Simulation summary

When the reaction Ru(dmpd)2* → Ru(CH3C(CH)CHC(CH2)CH3)(dmpd)* + H* on Ru(0001) precovered with 10.1 H per nm² (1.59 nm² cell, dmpd: 2,4-dimethylpentadienyl) is calculated with optB88-vdW//rev-vdW-DF2 (remark: the same calculation in rev-vdW-DF2 missed its lab check on clean surfaces' barriers; the barrier may be too high, as the path starts above the reactants' lowest state; the search may have missed a lower arrangement of the layer; only an estimate, as no saddle converged), the activation energy (Ea) relative to the adsorbed reactant state is 0.66 eV.
When the loss of one F atom from adsorbed SiHF to the Mo(111) surface, leaving SiH* and F* is calculated with RPBE//rev-vdW-DF2, the activation energy (Ea) relative to the adsorbed reactant state is 0.16 eV.